First-principles data

Li3Mg2RuO6 (C2/m) by DFT-r2SCAN -> paramagnetic Curie temperature θp -106 K; vs expt.: Li3Mg2RuO6 (ordered NaCl type, Fddd): Curie-Weiss temperature = -109 K (Curie-Weiss law above 100 K)
orthorhombic GdNiAl2 (No. 63) by DFT-r2SCAN -> spectral width of the hyperbolic regime 0.00 eV, mean imaginary part of the interband dielectric function from 800 to 2500 nm 27
CaLaPd2Pt6B2 (P6/mmm) by DFT-r2SCAN -> spectral width of the hyperbolic regime 0.00 eV, mean imaginary part of the interband dielectric function from 800 to 2500 nm 42
trigonal TiIrZn (No. 164) by DFT-r2SCAN -> CIELAB lightness L* 78, colour parameter a* 2, b* (CIELAB color) 5, CIELAB chroma C* 6